{"compound": "CO2 adsorbed on N/Ti-terminated TiN(100)", "method": "r2SCAN+rVV10//rev-vdW-DF2", "remark": "the same calculation in rev-vdW-DF2 missed its lab check on binding energies", "harmonic free energy of adsorption at 10 Pa (200 °C) [eV]": 0.09, "harmonic free energy of adsorption at 10 Pa (300 °C) [eV]": 0.34, "harmonic free energy of adsorption at 10 Pa (400 °C) [eV]": 0.60}
{"compound": "amorphous In-Ga-Zn oxide (In:Ga:Zn = 1:3:2)", "system": "Ga atom (neighbours O at 1.86, 1.86 and 1.89 Å; nearest metal Ga at 3.08 Å; 1.73 Å from the defect) with the most spin in its sphere at an O vacancy (charge +1; the missing O was bonded to 1 In, 1 Ga and 1 Zn; nearest metals Ga at 1.7 Å, Zn at 2.0 Å, In at 2.5 Å, Ga at 3.1 Å and In at 3.5 Å)", "method": "HSE06 on r2SCAN geometries", "remark": "a learned potential made the glass; this form is never the stable one in HSE06", "net s spin on the atom (in its PAW sphere) [electrons]": 0.081, "net p spin on the atom (in its PAW sphere) [electrons]": 0.090, "net d spin on the atom (in its PAW sphere) [electrons]": 0.015}
{"compound": "SiCl2N(CH3)2* decomposition to SiClN(CH3)2* + Cl* on the Si termination of C49-TiSi2(021) in the a < c < b cell setting", "method": "rev-vdW-DF2", "remark": "the barrier may be too low, as DFT didn't follow the whole path", "Si-Cl distance in the transition state (breaking bond) [Å]": 2.49, "magnitude of the transition state's imaginary frequency (rigid slab) [cm-1]": 34, "net Bader charge on the adsorbate in the transition state [e]": -0.87, "zero-point correction to the forward barrier [eV]": -0.02}
{"compound": "NdAlO3 perovskite", "space_group": "R-3c", "method": "DFT (LDA)", "remark": "functionals give different space groups", "static dielectric constant (at 0 K)": 22.6}
{"compound": "BaTiO3 perovskite", "system": "(110) film at 0% biaxial strain, space group R3m, pseudocubic axes a ≤ b", "method": "PBEsol on r2SCAN+rVV10 geometries", "remark": "this method missed its lab check", "optical permittivity along a": 5.90, "optical permittivity along b": 5.90, "optical permittivity along c": 5.91}
{"compound": "amorphous InGaZnO4 cooled from the melt at 3 K/ps", "system": "Ga atom (bonded to 5 O at 1.92 to 2.01 Å), defect-free, quenched sample 2", "method": "DFT (r2SCAN)", "remark": "such values missed their lab check; a learned potential made the glass", "quadrupole coupling C_Q of ⁷¹Ga [MHz]": 29.3, "field-gradient asymmetry η": 0.12}
{"compound": "MoS2 (5 ML, layer sequence AbA CaC AbA CaC AbA)", "system": "sites lettered from the bottom, anions in capitals", "method": "HSE06 on r2SCAN+rVV10 geometries", "remark": "not checked against measurements", "valence band maximum relative to the vacuum above (at Γ) [eV]": -5.775, "share of the valence band maximum on layer 1 from the bottom [%]": 5, "share of the valence band maximum on layer 2 from the bottom [%]": 25, "share of the valence band maximum on layer 3 from the bottom [%]": 40, "share of the valence band maximum on layer 4 from the bottom [%]": 25, "share of the valence band maximum on layer 5 from the bottom [%]": 5}
{"compound": "trimethyl(pyrrolidino)silane adsorbed on hydroxylated anatase TiO2(001), with 4.7 terminal OH per nm²", "system": "coverage 0.78 per nm², intact", "method": "r2SCAN+rVV10", "remark": "not checked against measurements; the real surface's reconstruction is left out; at best metastable, as a reacted form is lower in r2SCAN+rVV10", "adsorption energy (negative if bound) [eV]": -0.98}
{"compound": "Lu6MoSb2", "space_group": "P-62m", "system": "r2SCAN structure", "method": "DFT (r2SCAN)", "remark": "without dispersion, so weakly bound layers or chains may lie too far apart", "mean Fermi velocity [×10⁵ m/s]": 2.51}
{"compound": "Si", "space_group": "Fd-3m", "system": "knocked-on silicon atom, bonded to 4 Si, 144-atom cell at 0 K, kicked along [1 0.28 0.54], 26° from pointing at a bonded neighbour, on a line that passes 1.0 Å from the Si atom 2.1 Å ahead", "method": "r2SCAN molecular dynamics", "farthest excursion of the struck atom (after a recoil of 18.8 eV) [Å]": 2.78, "farthest excursion of the struck atom (after a recoil of 20.6 eV) [Å]": 2.86}
{"compound": "SiBr3I* → SiBr2I* + Br* on the Si-terminated tetragonal WSi2(112) surface", "method": "harmonic transition-state theory on optB88-vdW//rev-vdW-DF2", "remark": "the same calculation in rev-vdW-DF2 missed its lab check on barriers; an adsorbate has partly split; the barrier may be far too high, as the path may not begin at the reactant's lowest pose; the saddle is mainly another motion than the bond's breaking", "log10 of the forward rate constant in s⁻¹ (200 °C)": 5.1, "log10 of the forward rate constant in s⁻¹ (300 °C)": 6.3, "log10 of the forward rate constant in s⁻¹ (400 °C)": 7.3}
{"compound": "Si2N2O", "space_group": "Cmc21", "system": "boron–vacancy complex (B(Si)–Va(O)), charge 0, spin 1/2, about C1 symmetry, nucleus: O with 2 Si at 1.62 Å, 3.71 Å from the atom with the most spin", "method": "PBEsol on HSE06 geometries", "isotropic ¹⁷O hyperfine coupling a [MHz]": -5.72, "axial ¹⁷O hyperfine coupling b (A∥ = a + 2b) [MHz]": -0.43, "quadrupole coupling eQVzz/h of ¹⁷O [MHz]": -5.03, "net spin on the atom (in its Voronoi cell) [electrons]": 0.004}
{"compound": "gas-phase reaction Mo(OEt)5 → Mo(OEt)4 + OEt", "method": "ωB97M(2)//PBE0-D3(BJ)", "remark": "not checked against measurements", "bond dissociation enthalpy at 298 K [kJ/mol]": 320.8}
{"compound": "C15 SrPt2", "system": "r2SCAN structure", "method": "r2SCAN + Boltzmann transport with a constant mean free path", "remark": "this method missed its lab check; the mean Hall coefficient's sign depends on the scattering that is assumed", "ordinary weak-field Hall coefficient at 295 K (negative if electron-like) [×10⁻¹⁰ m³/C]": -1.85}
{"compound": "sapphire (Al2O3)", "system": "magnesium–hydrogen complex (Mg(Al)–H(i)), charge -1, spin 1/2, about C3 symmetry, nucleus: Al with 6 O at 1.86 to 1.98 Å, 3.66 Å from the atom with the most spin, mean of 3 alike", "method": "hybrid DFT (HSE06)", "remark": "this charge is never the stable one; the isotropic part lacks core polarization", "isotropic ²⁷Al hyperfine coupling a [MHz]": 5.21, "axial ²⁷Al hyperfine coupling b (A∥ = a + 2b) [MHz]": 0.69}
{"compound": "YPdSn", "space_group": "Pnma", "system": "r2SCAN structure, axes b < a < c", "method": "PBEsol + Boltzmann transport with a constant relaxation time", "remark": "the same calculation in r2SCAN missed its lab check on Hall coefficients for a constant mean free path; a component's sign depends on the scattering that is assumed", "ordinary weak-field Hall coefficient at 295 K (negative if electron-like) (field along a) [×10⁻¹⁰ m³/C]": 8.37, "ordinary weak-field Hall coefficient at 295 K (negative if electron-like) (field along b) [×10⁻¹⁰ m³/C]": 0.328, "ordinary weak-field Hall coefficient at 295 K (negative if electron-like) (field along c) [×10⁻¹⁰ m³/C]": 3.54, "ordinary weak-field Hall coefficient at 295 K (negative if electron-like) (averaged over directions) [×10⁻¹⁰ m³/C]": 4.08}